First-principles data

| crystal | space group | functional | V/N [Å3/atom] |
|---|---|---|---|
| Li₉SbAs₂ | I4/mmm, #139 | DFT-HSE06 | 15 |
| InFeBr₃ | Pnma, #62 | r2SCAN+U+rVV10 | 27 |
| Ge₂W₅As₂Te₁₀ | P3m1, #156 | r2SCAN+rVV10 | 25 |
| AlPd₈ | I4/mmm, #139 | DFT-PBE | 15 |
| YHSe | P6₃/mmc, #194 | HSEsol | 16 |
| Rh₂MnH | Pnma, #62 | DFT-r2SCAN | 11 |
| CaCl2F8 | P4/mcc | DFT-r2SCAN | 16 |
| Hf₂N₂Se | P3̄m1, #164 | DFT-PBE | 15 |